Computed values

At the hybrid DFT (HSE06) level, CsBrF6 (space group R-3m) (uniaxial [0001] strain of +3%) (remark: doubtful) shows a hole mass (harmonic mean over directions) of 6.248 m_e.